the reaction Mo(NH2)Cp2* → MoCp2(NH)* + H* on Mo/N-terminated β-Mo2N(001) was studied in optB88-vdW//rev-vdW-DF2 (remark: this method puts whole depositions too far uphill; the program warned about an electronic state), where its ΔE of reaction with adsorbates at infinite separation equals -0.08 eV.